Simulation summary

When a neutral copper interstitial (Cu$_{\mathrm{i}}$) in NaSb$_3$F$_{10}$ [P6$_3$] (28-atom supercell, referenced to the pure elements) is calculated with r2SCAN+D3(BJ)-ATM (remark: doubtful: it includes the strain energy of another functional's geometry), the formation energy E$_f$ is 2.68 eV.